According to DFT (PBE), a CoNiSnSi(110) slab in No. 99 (6.8 Å thick) has a DOS within ~0.2 eV of EF of 0.769 states/eV per atom. At the r2SCAN meta-GGA level, SiGe₂N₄ in No. 11 shows a calculated minimum vertical band gap of 3.475 eV. At the DFT (PBE) level, MnP₂GeSe₆ in No. 5 shows a magnetic moment per atom of 0.50 μB/atom. At the DFT (PBEsol) level, Mnᵢ⁰ in Na₂Mn₂CS in No. 99 (24-atom supercell, elemental reference states) (remark: doubtful) shows an energy of formation of 0.64 eV. At the PET-MAD-S 1.6 (machine-learned potential) level, C substituting for N (next to 2 Hf and 4 Zr) in HfZrN2 in P4/mmm (1 in 16) shows a ΔE_sub of 1.30 eV. According to DFT (PBEsol), LuGaO₃ in No. 12 has a unit-cell edge length a of 13.12 Å, a unit-cell edge length b of 3.288 Å and a cell length c of 6.082 Å. At the LAK level, ordered PbCd₁.₅Hg₀.₅SeTe₂ in No. 8 (remark: doubtful: it includes the strain energy of another functional's geometry) shows a mixing enthalpy with respect to Cm PbCd₂SeTe₂ and Cm PbHg₂SeTe₂ of -1.646 meV per atom. According to DFT (PBEsol), Fᵢ⁰ in spinel Mg₂SiO₄ (28-atom simulation cell) has a max. displacement of host atoms of 1.075 Å.